crystal & space group & case & theory & remark & result \\
\hline
indium gallium phosphide (In2GaP3) & #119 & biaxial ε∥ = -2.25%, (001) plane & vdW-DF2 & - & V/N 26 Å3/atom \\
intermetallic MnPd2Pb & #225 & - & MACE-MPA-0 (machine-learned potential) & - & longitudinal sound velocity vl (polycrystalline) 3.383 km/s; aggregate shear-wave velocity VS 1.201 km/s; Debye temperature derived from elastic moduli 156.3 K \\
ordered CdSe0.25Te0.75 & #6 & biaxial ε∥ = -1%, (001) plane & hybrid DFT (HSE06) & - & computed band gap Eg 1.3 eV \\
MoNbCN & #11 & - & r²SCAN+D3(BJ)-ATM & - & electronic density of states near the Fermi level (within about 0.2 eV) 0.405 states/eV per atom \\
intermetallic LaZnGa2Al4 & #123 & - & PET-MAD-S 1.6 (machine-learned potential) & without LO-TO splitting & highest optical phonon frequency at Γ 342 cm^-1 \\
sodium lithium magnesium chloride (NaLiMgCl4) & #10 & - & DFT (r2SCAN) & doubtful & hole eff. mass (directional harmonic avg.) 1.635 m0 \\
B4P2AsSb & #38 & at p = 5 GPa & GFN1-xTB (tight binding) & - & V/N 13 Å3/atom \\
BaCa4Te5 & C2/m & - & DFT (PBEsol) & - & static dielectric constant κ 13 \\
Ti6SeO5 & #189 & biaxial ε∥ = -2%, (10-10) plane & DFT (r2SCAN) & - & lowest zone-centre optic mode frequency (negative when imaginary) 180.5 cm^-1 \\
intermetallic WIr & #65 & lattice parameters set to VIr values & HISS+SOC & - & computed band gap Eg 0.0 eV \\
SnGeSi6 & P-42m & +2.4% biaxial strain in the (001) plane & PET-OMAD-S (machine-learned potential) & - & lowest zone-centre optic mode frequency (negative when imaginary) 78.58 cm^-1 \\
calcium magnesium selenide (CaMg3Se4) & #221 & - & DFT (r2SCAN) & - & average κL at 300 K 4.801 W/m·K; directionally averaged lattice thermal conductivity at 300 K without isotope scattering 4.890 W/m·K \\